Within PBEsol, MoTiN2 [#123] (remark: doubtful) is found to have a density of states within about 0.2 eV of the Fermi energy of 0.581 states/eV per atom.